near-interfacial In DB backed by one O and two P in the Al2O3/InP(001) heterostructure (In-terminated substrate), 0.5 Å into the InP from interface 1, the upper cation-terminated (001) face of InP against Al2O3, total charge +1, reaction: In-H → bare In + H in a nearby bond | HISS (remark: one path at one site in one model; the bonds that change differ from those named; not checked against measurements) | saddle-point energy vs. neutral passivated site plus a hole at EV of InP 0.31 eV | FS energy w.r.t. neutral passivated site + h⁺ at E_VBM(InP) -0.45 eV